Computed values

At the MS2 level, Y3PdZn2 [P4/mmm] shows a theoretical Eg of 0.00 eV. According to r2SCAN meta-GGA, BaP2HfO6 [R-3m, no. 166] (constrained to the BaB2HfO6 lattice) has an average distance from each atom to its closest neighbor of 1.769 Å and an average distance from the P site to its 3 nearest neighbors of 1.583 Å.